DFT results

Cu2AuAl in Fm-3m was studied in DFT (PBE), where its volume equals 14 Å³/atom.